Calculated properties

Task: estimate the TPSS result for Ni2AgCuAl2 in Amm2 (+1.2% (001) biaxial strain).
Answer: density of states within about 0.2 eV of the Fermi energy 0.388 states/eV per atom

Q: What does vdW-DF-C09 give for TaTe2 in P6_3/mmc?
A: The density of states within about 0.2 eV of the Fermi energy is 0.938 states/eV per atom.

Task: estimate the DFT-PBE result for Hf3TiCN3 in P4mm (-1% (110) biaxial strain).
Answer: density of states within about 0.2 eV of the Fermi energy 0.319 states/eV per atom, strain-induced change in total energy 4.608 meV atom⁻¹ and mean in-plane stress (negative in compression) -6.444 GPa

Q: What does DFT-PBE give for NiMoSi in P-62m (at 3 GPa)?
A: The density of states within about 0.2 eV of the Fermi energy is 0.913 states/eV per atom.

Task: estimate the DFT (LDA) result for Mn2Co4GeSb in R-3m (-3% biaxial strain in the (0001) plane, other dimensions held) (remark: doubtful).
Answer: density of states within about 0.2 eV of the Fermi energy 0.816 states/eV per atom and spin polarisation in the vicinity of the Fermi level -31.12 %

Q: What does DFT-PBEsol give for PbGe in F-43m?
A: The density of states within about 0.2 eV of the Fermi energy is 0.165 states/eV per atom, the avg. Fermi velocity v_F is 8.226 10⁵ m/s and the energy difference ΔE with respect to the I-4m2 phase is 7.05 meV atom⁻¹.

Q: What does PBE+D3(BJ) give for SbB3N4 in Imm2?
A: The density of states within about 0.2 eV of the Fermi energy is 0.217 states/eV per atom.

Task: estimate the DFT-r2SCAN result for PtSn4-type IrSn4 (-1.5% (001) biaxial strain) (remark: doubtful).
Answer: density of states within about 0.2 eV of the Fermi energy 0.392 states/eV per atom and strain-induced change in total energy 5.153 meV atom⁻¹

Q: What does DFT-PBE give for IrNiGe2 in Pmn2_1 (+1% (001) biaxial strain) (remark: doubtful)?
A: The density of states within about 0.2 eV of the Fermi energy is 0.211 states/eV per atom.

Task: estimate the DFT-PBE result for TiCuW2 in R3m.
Answer: density of states within about 0.2 eV of the Fermi energy 1.069 states/eV per atom

Task: estimate the DFT-r2SCAN result for Ti4AlC2Sn in P-6m2.
Answer: density of states within about 0.2 eV of the Fermi energy 0.331 states/eV per atom

Task: estimate the RPBE result for CuNi3In2 in P-6m2.
Answer: density of states within about 0.2 eV of the Fermi energy 0.527 states/eV per atom